B2 Ba2 Cd1 O6(20-1) (C2/m) (outermost layer O, subsurface B) was studied in r2SCAN, where its surface energy equals 0.82 J/m².

Cl migration by the interstitial mechanism in CdTe (zinc-blende, charge +1) was studied in RPA+ on r2SCAN's orbitals (remark: this method missed its lab check), where its migration barrier (in all three dimensions) equals 0.66 eV.

Br3 Mo1 N1 (P-1) was studied in HSE06, where its calculated layer band gap equals 2.02 eV.

Interstitial Se in orthorhombic BiSbSe3 (Pnma) was studied in r2SCAN+rVV10 with HSE06 band edges (remark: further charges may be stable), where its transition level above valence band (+4/+3) equals 0.18 eV, its transition level below conduction band (+4/+3) equals 1.16 eV, its transition level above valence band (+3/+2) equals 0.21 eV, its transition level below conduction band (+3/+2) equals 1.12 eV, its transition level above valence band (+2/0) equals 0.51 eV and its transition level below conduction band (+2/0) equals 0.83 eV.

The N_O–C_O complex in beta-gallia (C2/m) was studied in PBE0 (remark: C_O–N_O(+4) may not be converged; the host may rearrange around C_O–N_O(+4)), where its binding energy (positive if they attract) (C_O(+4) + N_O(0) → C_O–N_O(+4)) equals 0.86 eV.

Within r2SCAN, the (010) surface of magnesium titanium nitride (MgTi₃N₄) (Cmmm) (outermost layer MgTiN₂, subsurface Ti₂N₂) is found to have a work function of 2.69 eV.

The V_S defect in potassium niobium sulfide (KNbS₂) (P6₃/mmc) was studied in HSE06, where its transition level above valence band (0/-1) equals 0.98 eV and its transition level below conduction band (0/-1) equals 0.30 eV.

Within r2SCAN with HSE06 band edges, N on O's site in Al2Ge2O7 (C2/c) (site 8f at 0.1 0.08 0.1) is found to have a transition level above valence band (+3/+2) of 0.89 eV, a transition level below conduction band (+3/+2) of 4.73 eV, a transition level above valence band (+2/+1) of 1.17 eV, a transition level below conduction band (+2/+1) of 4.46 eV, a transition level above valence band (+1/0) of 1.52 eV and a transition level below conduction band (+1/0) of 4.11 eV.